DFT results

Formula, Space group, Case, Functional, Result, lab value
NaIrO3, Cmcm, -, r2SCAN+rVV10, G 61 GPa; E-modulus 155 GPa, -
Ba4 O10 Sn3, No. 64, -, r²SCAN, r2SCAN electronic dielectric constant 3.77, -
Li1 Y4 Zn3, No. 139, -, r²SCAN, calculated band gap 0.00 eV, -
C4 O3 Zr8, No. 12, -, r²SCAN, r2SCAN-calculated fluorine adsorption energy ΔE_F -2.563 eV, -
Cu1 Ga1 Pd3 (010), No. 63, -, r²SCAN, work function Φ 4.85 eV, -
orthorhombic perovskite zinc metagermanate, -, -, r²SCAN, ρ_calc 6.67 g/cc; signed distance to the hull of all other phases (positive above) 100 meV per atom; E_coh 4.45 eV per atom, -
B1 C2 Sc2 (110), No. 139, -, r2SCAN+rVV10, surface energy per unit area 1.51 J m⁻², -
CuInTe2, I-42d, -, HSE06+D3, ΔE_f -0.33 eV per atom, formation enthalpy -107.1 kJ/mol
Eu2 H4 Ir1, No. 139, -, r²SCAN, total magnetic moment per atom 2.06 μ_B/atom, -
Mn1 O4 Pr1, No. 14, -, r2SCAN+rVV10, ρ_calc 5.45 g/cc; signed distance to the hull of all other phases (positive above) -37 meV per atom, -
half-Heusler ScPtSb, -, temperature: 300, "Boltzmann equation in PET-MAD, on a structure that the potential relaxed and DFT didn't", "relative coherence contribution to the lattice thermal conductivity at room temperature (BTE, machine-learned potential) 0.67 %; four-phonon scattering rate normalized to the total rate for heat-carrying phonons at room temperature (BTE with MLP force constants) 5.2 %; phonon MFP at 50% of cumulative κ_L at room temperature from the Boltzmann transport equation with an MLIP 126.3 nm; MLIP lattice thermal conductivity in the a direction at room temperature from the phonon BTE 12.64 W/m·K; lattice contribution to the thermal conductivity along b at room temperature (Boltzmann transport, ML interatomic potential) 12.64 W/m·K; lattice thermal conductivity along [001] at room temperature obtained by solving the BTE with MLIP force constants 12.64 W/m·K", -
Fe13 Mn17 O40, No. 2, -, r2SCAN+U, site magnetic moment (max.) 3.97 μ_B; μ_0M 0.19 T; FM stabilisation energy against the most favourable competing order -125 meV per magnetic atom, -
Cd5OS4, I-4m2, -, HSE, ΔE_f -0.79 eV per atom, -
Sb4 Se1 Y5 (010), No. 71, -, r²SCAN, "molecular NH3 adsorption energy (DFT, r2SCAN) -1.07 eV", -
Ge3 Mn2 O8, No. 12, -, r2SCAN+U+rVV10, ρ_calc 5.47 g/cc; signed distance to the hull of all other phases (positive above) 10 meV per atom, -
Mg3 S2 Se1, No. 164, -, "the study of doping limits (r2SCAN+rVV10, against HSE06's band edges)", p-type pinning energy relative to the VBM -0.21 eV; CBM energy minus n-type Fermi-level pinning energy 0.01 eV, -
Ba3 O8 Ti3, No. 63, non-spin-polarized, r²SCAN, ΔE_f -3.24 eV per atom, -
B1 Be3 Fe2, No. 194, -, r²SCAN, bulk modulus K 181 GPa, -
Au1 N1 Ti3, No. 221, -, revTPSS, ρ_calc 8.51 g/cc; D(E_F) 1.08 per eV per atom, -
Ca1 Cd8 Mg15 Se16 Te8 (-131), No. 1, -, r²SCAN, surface energy per unit area 0.38 J m⁻², -
Al3 Hf2 Zn1, No. 166, -, r²SCAN, mean atomic volume 16.8 A^3/atom, -
Fe13 Si3, No. 221, -, r2SCAN with the RPA's correction, RPA-corrected mean E_vac for a set of vacancies 1.32 eV, -
Hg1 N4 Ti6, No. 63, -, r2SCAN+rVV10, bulk modulus K 217 GPa, -
ordered Cd0.5Zn0.5Te, No. 122, -, HSE, calculated minimum direct energy gap 1.85 eV, -